Simulation summary

crystal, space group, functional, remark, formation enthalpy [eV/atom]
Ge3ZnS3Se, No. 160, LDA, doubtful: it includes the strain energy of another functional's geometry, -0.44